DFT results

Task: estimate the GW (G0W0 from PBE) result for ordered Sn₀.₅Ge₀.₅S (Pmn2₁).
Answer: calculated direct band gap 1.481 eV